Calculated properties

formula & space group & expt. & theory & result \\
\hline
cubic perovskite AgNiF$_3$ & - & - & HSE06+D3 & calculated least direct gap 3.70 eV; density 6.04 g/cm³ \\
LiMg$_2$PS & R3m, No. 160 & - & DFT-r2SCAN & calculated least direct gap 2.94 eV \\
BeIn$_2$At$_4$ & Fd$\bar{3}$m, No. 227 & - & DFT-HSE06 & calculated least direct gap 1.97 eV \\
La$_2$NBr$_3$ & Ibam, No. 72 & - & DFT-HSE06 & calculated least direct gap 4.20 eV \\
cubic spinel zinc gallate & - & density 6.17 g/cm³ (spinel, single crystal) & DFT-HSE06 & calculated least direct gap 4.60 eV; density 6.17 g/cm³; energy above competing phases -51 meV/atom \\
RbMgAuSe$_2$ & Cmme, No. 67 & - & DFT-HSE06 & calculated least direct gap 3.03 eV \\
CaGa$_2$Se$_4$ (calcium selenogallate) & I$\bar{4}$, No. 82 & - & DFT-HSE06 & calculated least direct gap 3.24 eV \\
Zn$_3$ScN$_3$ & P6$_3$/mmc, No. 194 & - & DFT-HSE06 & calculated least direct gap 1.86 eV; density 5.87 g/cm³; energy above competing phases 44 meV/atom \\
Na$_2$MgI$_4$ & Pnma, No. 62 & - & DFT-HSE06 & calculated least direct gap 4.74 eV \\
LiBe$_2$AlS$_4$ & Pmn2$_1$, No. 31 & - & DFT-r2SCAN & calculated least direct gap 4.61 eV \\
Al3(BO3)2F3 & R32 & - & DFT-HSE06 & calculated least direct gap 7.69 eV \\
CoZrF$_6$ (cobalt hexafluorozirconate) & R$\bar{3}$m, No. 166 & - & r2SCAN+U & calculated least direct gap 4.06 eV \\
Li4ZnIrO6 & C2, monoclinic & - & DFT-HSE06 & calculated least direct gap 1.90 eV; density 5.80 g/cm³ \\
TlCa2TaO6 & P21/c & - & DFT-HSE06 & calculated least direct gap 3.98 eV \\
Sc$_2$ClF$_5$ & Amm2, No. 38 & - & DFT-HSE06 & calculated least direct gap 6.21 eV \\
AgSn$_3$SbTe$_5$ & P3m1, No. 156 & - & DFT-HSE06 & calculated least direct gap 0.34 eV \\
Li$_2$B$_2$S$_5$ & Fmm2, No. 42 & - & DFT-r2SCAN & calculated least direct gap 3.31 eV \\
NaHP$_2$O$_6$ & Cc, No. 9 & - & DFT-HSE06 & calculated least direct gap 7.35 eV \\
K$_2$PtP$_2$ & Cmcm, No. 63 & - & DFT-HSE06 & calculated least direct gap 1.26 eV \\
BaPoO$_3$ & R$\bar{3}$c, No. 167 & - & DFT-HSE06 & calculated least direct gap 0.25 eV \\
Na$_2$S (sodium sulfide) & P$\bar{6}$2m, No. 189 & - & r2SCAN+rVV10 & calculated least direct gap 2.65 eV \\
Ag$_2$PS$_3$ (silver hexathiohypodiphosphate) & C2/m, No. 12 & - & r2SCANh & calculated least direct gap 2.33 eV; density 4.35 g/cm³ \\
TiGeBr$_6$ & R3, No. 146 & - & HSE06+D3 & calculated least direct gap 1.91 eV; density 4.42 g/cm³; energy above competing phases 28 meV/atom \\
SrZrN$_2$ & R$\bar{3}$m, No. 166 & - & DFT-HSE06 & calculated least direct gap 1.73 eV \\